Ca2Ni7 (R-3m, rhombohedral) by r2SCAN (remark: the magnetic order is undecided) → total magnetic moment per atom 0.33 Bohr magnetons per atom
Ni3AlO6 (R3) by r2SCAN (remark: the magnetic order is undecided) → total magnetic moment per atom 0.30 Bohr magnetons per atom
Zn8Ga15ZrO32 (R-3m) by PBEsol → total magnetic moment per atom 0.00 Bohr magnetons per atom
CaNi27Si26 (Pm-3m, cubic) by r2SCAN → total magnetic moment per atom 0.00 Bohr magnetons per atom
ordered CdGe0.5Si0.5As2 (I-4, tetragonal) by r2SCAN → total magnetic moment per atom 0.00 Bohr magnetons per atom
Zr5Co4Ni (Cmcm, orthorhombic) by r2SCAN → total magnetic moment per atom 0.00 Bohr magnetons per atom
NaSn3Se4 (I4/mmm) by r2SCAN+rVV10 → total magnetic moment per atom 0.00 Bohr magnetons per atom
Ba16MoTe7O40 (P-1) by r2SCANh → total magnetic moment per atom 0.00 Bohr magnetons per atom